Calculated properties

CaPb (space group P4/mmm, #123) by r2SCAN+rVV10 (remark: doubtful) → mean Fermi velocity ⟨v_F⟩ 10.04 10⁵ m/s